- amorphous In-Ga-Zn-O (In:Ga:Zn = 1:3:6), O atom (neighbours Ga at 1.84 Å (which has 4 O), Ga at 1.88 Å (3 O), Zn at 1.97 Å (4 O); 3.0 Å from the defect) at an O vacancy holding one H (charge 0; as H on metal; the missing O was bonded to 1 Ga and 3 Zn; nearest metals Zn at 1.6 Å, Ga at 1.8 Å, Zn at 2.2 Å, Zn at 2.7 Å and Zn at 3.5 Å): HSE06 on r2SCAN geometries (remark: not checked against measurements; a learned potential made the glass; this form is never the stable one in HSE06) isotropic ¹⁷O hyperfine constant a_iso -40.3 MHz, ¹⁷O hyperfine coupling Axx (smallest-magnitude principal value) -32.3 MHz, principal value of A(¹⁷O) with the second-largest magnitude -32.6 MHz, ¹⁷O HFC tensor principal value of greatest magnitude -56.0 MHz
- amorphous In-Ga-O with In:Ga = 1:1, O atom (neighbours Ga at 1.83 Å (which has 4 O), Ga at 1.86 Å (3 O), Ga at 2.07 Å (5 O); 3.28 Å from the defect) at an O vacancy holding one H (charge 0; as H on metal; the missing O was bonded to 2 In and 1 Ga; nearest metals Ga at 2.0 Å, In at 2.0 Å, In at 2.1 Å, In at 3.7 Å and Ga at 3.7 Å): LAK on r2SCAN geometries (remark: not checked against measurements; a learned potential made the glass; it may ionize in a larger cell; this form is never the stable one in HSE06) isotropic ¹⁷O hyperfine constant a_iso -99.0 MHz, ¹⁷O hyperfine coupling Axx (smallest-magnitude principal value) -88.0 MHz, principal value of A(¹⁷O) with the second-largest magnitude -88.0 MHz, ¹⁷O HFC tensor principal value of greatest magnitude -121 MHz
- amorphous In-Ga-O with In:Ga = 1:2, O atom (neighbours Ga at 1.85 Å (which has 4 O), Ga at 1.89 Å (4 O), Ga at 1.99 Å (4 O); 2.43 Å from the defect) at an O vacancy holding one H (charge 0; as H on metal; the missing O was bonded to 3 Ga; nearest metals Ga at 1.6 Å, Ga at 1.9 Å, Ga at 2.3 Å, In at 3.3 Å and In at 3.7 Å): LAK on r2SCAN geometries (remark: not checked against measurements; a learned potential made the glass; it may ionize in a larger cell; this form is never the stable one in HSE06) isotropic ¹⁷O hyperfine constant a_iso -90.0 MHz, ¹⁷O hyperfine coupling Axx (smallest-magnitude principal value) -83.0 MHz, principal value of A(¹⁷O) with the second-largest magnitude -83.0 MHz, ¹⁷O HFC tensor principal value of greatest magnitude -104 MHz
- amorphous InGaZnO4, O atom (neighbours Zn at 2.02 Å (which has 4 O), In at 2.15 Å (4 O), In at 2.27 Å (6 O), In at 2.32 Å (3 O); 4.35 Å from the defect) at an O vacancy holding one H (charge 0; as H on metal; the missing O was bonded to 3 In and 1 Zn; nearest metals Zn at 1.8 Å, In at 2.2 Å, In at 2.4 Å, In at 2.4 Å and Ga at 3.7 Å): HSE06 on r2SCAN geometries (remark: not checked against measurements; a learned potential made the glass; it may ionize in a larger cell; this form is never the stable one in HSE06) isotropic ¹⁷O hyperfine constant a_iso -86.0 MHz, ¹⁷O hyperfine coupling Axx (smallest-magnitude principal value) -77.0 MHz, principal value of A(¹⁷O) with the second-largest magnitude -77.0 MHz, ¹⁷O HFC tensor principal value of greatest magnitude -103 MHz
- amorphous In-Zn oxide (In:Zn = 2:1), O atom (neighbours Zn at 2.00 Å (which has 4 O), In at 2.08 Å (3 O), In at 2.10 Å (4 O); 3.73 Å from the defect) at an O vacancy holding one H (charge 0; as H on metal; the missing O was bonded to 2 In and 2 Zn; nearest metals Zn at 1.8 Å, Zn at 2.1 Å, In at 2.5 Å, In at 2.8 Å and In at 3.1 Å): r2SCAN (remark: not checked against measurements; a learned potential made the glass; it may ionize in a larger cell; this form is never the stable one in HSE06) isotropic ¹⁷O hyperfine constant a_iso -72.0 MHz, ¹⁷O hyperfine coupling Axx (smallest-magnitude principal value) -57.0 MHz, principal value of A(¹⁷O) with the second-largest magnitude -57.0 MHz, ¹⁷O HFC tensor principal value of greatest magnitude -102 MHz
- amorphous Ga-Zn-O with Ga:Zn = 2:1, O atom (neighbours Ga at 1.84 Å (which has 4 O), Ga at 1.91 Å (3 O), Zn at 1.98 Å (4 O); 2.77 Å from the defect) at an O vacancy holding one H (charge 0; as H on metal; the missing O was bonded to 2 Ga and 1 Zn; nearest metals Ga at 1.8 Å, Ga at 1.8 Å, Zn at 2.2 Å, Ga at 3.0 Å and Zn at 3.1 Å): HSE06 on r2SCAN geometries (remark: not checked against measurements; a learned potential made the glass; this form is never the stable one in HSE06) isotropic ¹⁷O hyperfine constant a_iso -76.0 MHz, ¹⁷O hyperfine coupling Axx (smallest-magnitude principal value) -65.3 MHz, principal value of A(¹⁷O) with the second-largest magnitude -65.6 MHz, ¹⁷O HFC tensor principal value of greatest magnitude -97.1 MHz
- amorphous In-Ga oxide (In:Ga = 1:5), O atom (neighbours Ga at 1.89 Å (which has 3 O), Ga at 1.90 Å (4 O), Ga at 1.92 Å (4 O); 2.17 Å from the defect) at an O vacancy holding one H (charge 0; as H on metal; the missing O was bonded to 1 In and 2 Ga; nearest metals Ga at 1.7 Å, In at 1.9 Å, Ga at 2.3 Å, Ga at 3.3 Å and In at 3.4 Å): HSE06 on r2SCAN geometries (remark: not checked against measurements; a learned potential made the glass; this form is never the stable one in HSE06) isotropic ¹⁷O hyperfine constant a_iso -87.0 MHz, ¹⁷O hyperfine coupling Axx (smallest-magnitude principal value) -78.0 MHz, principal value of A(¹⁷O) with the second-largest magnitude -78.0 MHz, ¹⁷O HFC tensor principal value of greatest magnitude -107 MHz
- amorphous In-Zn-O with In:Zn = 1:3, O atom (neighbours Zn at 2.00 Å (which has 4 O), Zn at 2.02 Å (4 O), In at 2.20 Å (5 O), Zn at 2.20 Å (5 O); 3.04 Å from the defect) at an O vacancy holding one H (charge 0; as H on metal; the missing O was bonded to 1 In and 3 Zn; nearest metals Zn at 1.6 Å, In at 2.1 Å, Zn at 2.1 Å, Zn at 2.1 Å and Zn at 3.1 Å): LAK on r2SCAN geometries (remark: not checked against measurements; a learned potential made the glass; it may ionize in a larger cell; this form is never the stable one in HSE06) isotropic ¹⁷O hyperfine constant a_iso -51.8 MHz, ¹⁷O hyperfine coupling Axx (smallest-magnitude principal value) -40.4 MHz, principal value of A(¹⁷O) with the second-largest magnitude -40.8 MHz, ¹⁷O HFC tensor principal value of greatest magnitude -74.4 MHz
- amorphous In-Ga-Zn-O (In:Ga:Zn = 1:1:2), O atom (neighbours Zn at 1.90 Å (which has 2 O), Ga at 1.97 Å (5 O), Zn at 2.07 Å (3 O), Zn at 2.16 Å (5 O); 2.45 Å from the defect) at an O vacancy with one H 3.4 Å away (charge 0; as H on metal; the missing O was bonded to 1 Ga and 3 Zn; the metals nearest to the vacant site are Zn at 1.8 Å, Ga at 1.8 Å, Zn at 2.9 Å, Zn at 3.4 Å and Zn at 3.4 Å): LAK on r2SCAN geometries (remark: not checked against measurements; a learned potential made the glass; this form is never the stable one in HSE06) isotropic ¹⁷O hyperfine constant a_iso -39.3 MHz, ¹⁷O hyperfine coupling Axx (smallest-magnitude principal value) -30.0 MHz, principal value of A(¹⁷O) with the second-largest magnitude -30.0 MHz, ¹⁷O HFC tensor principal value of greatest magnitude -58.0 MHz